We ran HSE06 on r2SCAN geometries on an H atom (of a hydroxyl; nearest O at 0.988 and 2.84 Å; its O has Zn at 2.01 Å (which has 4 O), Zn at 2.09 Å (4 O), In at 2.24 Å (5 O); H at 1.50 Å) at two interstitial H from a split H2 (charge 0; as one H on metal and a hydroxyl; the metals nearest to either H are Zn at 1.6 Å, Zn at 2.4 Å, Zn at 2.5 Å, In at 2.6 Å and In at 2.7 Å) in amorphous In-Zn oxide (In:Zn = 1:5) (remark: such values missed their lab check, which had only other elements; a learned potential made the glass; includes a lasting rearrangement of the glass) and found that its C_Q(²H) is 0.231 MHz and its quadrupole asymmetry parameter η is 0.01.
When the reaction Ir(C2H4)2(Cp)* → Ir(C2H4)(Cp)* + C2H4* on Ir(211) precovered with 4.4 CO per nm² (1.82 nm² cell) is calculated with harmonic transition-state theory on rev-vdW-DF2 (remark: this method missed its lab check on clean surfaces' barriers; the barrier may be far too high, as the path may not begin at the reactant's lowest pose; any barrier to entering the layer is left out), the log10 of the probability of reaction per impinging gas molecule at 300 °C, provided the layer does not block it is 0.0.
When monoclinic Hf0.5Zr0.5O2, space group P21/c (clamped to the polar phase's (011) plane at +2% biaxial strain, in its own lowest orientation, one quasi-random Hf16Zr16O64 cell) is calculated with r2SCAN (remark: not checked against measurements), the theoretical electronic band gap is 4.51 eV.
We ran HSE06 on a bismuth–indium defect pair (Bi_Si–In_Si) in diamond cubic Si [Fd-3m, #227] (in its lowest form at each charge) and found that its lowest principal value of the force dipole tensor at defect charge q = 0 (positive when it dilates the crystal) is 14.8 eV, its intermediate eigenvalue of the elastic dipole tensor in charge state 0 (positive for lattice expansion) is 16.3 eV and its largest principal value of the elastic dipole tensor in charge state 0 (positive for lattice expansion) is 16.3 eV.
We ran HSE06 on a Ge dangling bond (backed by three Ge) with added OH near the HfO2/Ge(001) interface (0.6 Å into the Ge from interface 2, the lower (001) face of Ge against HfO2) (remark: one site in one model; the passivant doesn't stay bonded at the defect; the defect moves or rebonds away from this site) and found that its spin-only total magnetic moment of the supercell, charge state -2 is 0.00 Bohr magnetons.
We ran rev-vdW-DF2 on the reaction SiH3CH3* → CH3* + SiH3* on Si-terminated tetragonal MoSi2(112) precovered with 3.6 (Cp) per nm² (1.65 nm² cell) (remark: this method missed its lab check on clean surfaces' barriers; the layer rearranges into a higher form than its reference, and a lower one may exist; the barrier may be too high, as the path starts above the reactants' lowest state; the search may have missed a lower arrangement of the layer) and found that its E_TS − E(separately adsorbed products) is 2.56 eV.
We ran LAK on r2SCAN geometries on an O atom (bonded to 4 In; 2.58 Å from the defect) at an O vacancy holding two H (charge 0; as two H on metals; the missing O was bonded to 4 In; nearest metals In at 1.9 Å, In at 2.1 Å, In at 2.4 Å, In at 2.6 Å and In at 3.4 Å) in a-InZnO (In:Zn = 2:1) (remark: such values missed their lab check; a learned potential made the glass) and found that its C_Q(¹⁷O) is 1.70 MHz.
We ran rev-vdW-DF2 on SiH3Cl* → SiH3* + Cl* over Si-terminated Mo3Si(110) in the presence of 3.0 CO per nm² (1.35 nm² cell) and found that its Si-Cl separation at the saddle point for the dissociating bond is 2.67 Å, its modulus of the imaginary harmonic frequency of the transition structure on a rigid slab is 75 cm⁻¹, its Q_ads^TS (Bader, net) is -0.75 e and its ZPE correction to E_a,fwd is -0.03 eV.
When an extra F atom in amorphous TaN (mean over cells, no tunneling) is calculated with PBEsol + harmonic transition-state theory on rescaled r2SCAN geometries and vibrations (remark: not checked against measurements; a most stable site has a host atom moved to another place, and a lower one may have been missed; an unconverged hop may be higher; leaves out a cell with no converged saddle; for H in metallic glasses such barriers are mostly above the measured ones; a learned potential made the glass; may be off by several orders of magnitude), the diffusion coefficient at 25 °C as log₁₀(D/(m²/s)) is -55.8, the diffusion coefficient at 100 °C as log₁₀(D/(m²/s)) is -45.9 and the diffusion coefficient at 400 °C as log₁₀(D/(m²/s)) is -28.5.
We ran r2SCAN on an O atom (bonded to 4 In; 3.18 Å from the defect) at an O vacancy holding two H (charge +2; as one H on metal and a hydroxyl; the missing O was bonded to 3 In; nearest metals In at 2.1 Å, In at 2.1 Å, In at 2.2 Å, In at 3.0 Å and In at 3.5 Å) in amorphous InGaZnO_x (In/Ga/Zn molar ratio 4/1/1) (remark: such values missed their lab check; a learned potential made the glass; the structure isn't a minimum in HSE06) and found that its C_Q(¹⁷O) is 1.61 MHz and its quadrupole asymmetry parameter η is 0.62.
We ran r2SCAN on an O atom (bonded to 3 In; 2.54 Å from the defect) at an O vacancy holding two H (charge +2; as one H on metal and a hydroxyl; the missing O was bonded to 3 In; nearest metals In at 1.9 Å, In at 2.2 Å, In at 2.7 Å, In at 3.1 Å and In at 3.3 Å) in a-InZnO (In:Zn = 5:1) (remark: such values missed their lab check; a learned potential made the glass) and found that its C_Q(¹⁷O) is 3.05 MHz and its quadrupole asymmetry parameter η is 0.34.
We ran rev-vdW-DF2 on the reaction MoCp(CO)2(NO)* → MoCp(CO)(NO)* + CO* on Mo(110) precovered with 9.1 CO per nm² (1.75 nm² cell) (remark: this method missed its lab check on clean surfaces' barriers; the barrier may be too high, as the path starts above the reactants' lowest state; any barrier to entering the layer is left out) and found that its apparent activation energy relative to the gas-phase reactant is -3.55 eV.